Calculations on a (10-11) slab of HfCu2 (P6/mmm) (film thickness 11.2 Å) with r²SCAN yield a density of states within about 0.2 eV of the Fermi level of 0.633 states/eV per atom.
With PBEsol, we obtain for the (110) surface of MgPd2Ga (Fm-3m) (4.4 Å film) a density of states within about 0.2 eV of the Fermi level of 0.491 states/eV per atom.
With PBEsol, we obtain for a (001) slab of NiAu8 (I4/mmm) (film thickness 8.0 Å) (remark: doubtful) a density of states within about 0.2 eV of the Fermi level of 0.393 states/eV per atom.
Calculations on a (100) film of TiCo2Al (about 9 Å thick (on the ordered crystal's own axes), with Ga for the outermost Al) with MS0 (remark: doubtful: the cells may be in different spin or electronic states, so their differences needn't come from the stated change) yield a density of states within about 0.2 eV of the Fermi level of 0.495 states/eV per atom.
Calculations on a (110) film of SrCa4Mg (roughly 8 angstroms thick, using the ordered phase's crystallographic axes) with HSE06 yield a density of states within about 0.2 eV of the Fermi level of 0.861 states/eV per atom.
Calculations on the (100) surface of Ru3PtNi2 (Pmma) (5.6 Å film) with HSEsol yield a density of states within about 0.2 eV of the Fermi level of 0.945 states/eV per atom.
Calculations on a (0001) film of Mg3YSc3 (thickness ≈ 13 Å, indices referred to the ordered cell, Cd substituted for the outermost Mg) with PBEsol yield a density of states within about 0.2 eV of the Fermi level of 1.649 states/eV per atom.
Calculations on a (101) slab of Y4Sc3 (I4/mmm) (film thickness 6.8 Å) with vdW-DF yield a density of states within about 0.2 eV of the Fermi level of 2.014 states/eV per atom.